Computed values

At the r2SCAN meta-GGA level, the recoil ejection of Pd from the surface of adsorbate-free Pd(111) (outermost Pd pushed directly away from the surface along its normal, 9 Pd-Pd bonds holding it, 0.79 nm² cell at 0 K) (remark: this method missed its lab check on differences between elements' cohesive energies; r2SCAN probably overstates the slab's magnetism) shows an energy cost of removing a neutral palladium atom with all atomic positions fixed of 5.22 eV.
At the r2SCAN+rVV10 on r2SCAN geometries level, the recoil ejection of HfCl from the surface of m-HfO2(-111) surface, modified from bare by replacing O with 2 Cl (1.5 nm⁻²) (HfCl with its bridging ligands kicked collectively along the outward normal, 6 Hf–O + 1 Hf–Cl + 1 Cl–Hf bonds to the surface, Hf depth 2.49 Å below the top atom, cell area 1.31 nm², 0 K) (remark: not checked against measurements) shows an energy to remove a neutral HfCl fragment to infinity without any relaxation of 22.11 eV.